r²SCAN run on Ba2PtZn3Sn4 intermetallic (space group #115) finished: Ba 5p orbital occupancy per atom = 6.0, E_F-referenced center of mass of the occupied Ba 5p partial DOS = -13.67 eV, Pt 5d orbital occupancy per atom = 9.2, E_F-referenced center of mass of the occupied Pt 5d partial DOS = -2.97 eV, Zn 3d orbital occupancy per atom = 10, E_F-referenced center of mass of the occupied Zn 3d partial DOS = -7.59 eV
r²SCAN run on Ca2Au4Ga3Sn intermetallic (space group #115) finished: Au 5d orbital occupancy per atom = 9.6, E_F-referenced center of mass of the occupied Au 5d partial DOS = -5.19 eV, Ga 4s orbital occupancy per atom = 1.4, E_F-referenced center of mass of the occupied Ga 4s partial DOS = -6.52 eV, Ga 4p orbital occupancy per atom = 2.6, E_F-referenced center of mass of the occupied Ga 4p partial DOS = -3.21 eV
r²SCAN run on Ba2PdIn2 intermetallic (space group #12) finished: In 5p orbital occupancy per atom = 2.5, E_F-referenced center of mass of the occupied In 5p partial DOS = -1.57 eV
r2SCAN+rVV10 run on C24H12B2N4S4 (space group P-1) finished: C 2p orbital occupancy per atom = 2.7, band center ε_2p − E_VBM of occupied C states = -5.03 eV, H 1s orbital occupancy per atom = 0.7, band center ε_1s − E_VBM of occupied H states = -5.80 eV, B 2p orbital occupancy per atom = 2.0, band center ε_2p − E_VBM of occupied B states = -3.29 eV